Computed values

Cd3STe2 (space group Imm2) by r2SCAN => formation energy per atom -0.62 eV per atom
La₃HfN₂ (space group I4/mmm) by revTPSS (remark: doubtful: it includes the strain energy of another functional's geometry) => formation energy per atom -0.93 eV per atom